{"compound": "K3Na3CuBr8", "space_group": "C2/m", "method": "hybrid DFT (HSE06)", "computed electronic band gap [eV]": 1.87}
{"compound": "Cd₃Ga₂Cl₈", "space_group": "C2/m", "method": "r2SCAN+rVV10", "computed electronic band gap [eV]": 2.96}